When InAl$_2$CNO (R$\bar{3}$m) is calculated with MACE-MPA-0 (machine-learned potential), the elastic stiffness coefficient c$_{44}$ is 65.00 GPa, the Hill-averaged Poisson ratio is 0.302, the longitudinal wave velocity of the polycrystalline aggregate is 7.596 km s⁻¹, the polycrystalline transverse sound velocity is 4.046 km s⁻¹ and the Debye temperature from elastic constants is 587.3 K.
When Ta$_2$Au (I4/mcm) is calculated with DFT (LDA), the theoretical band gap E$_g$ is 0.00 eV.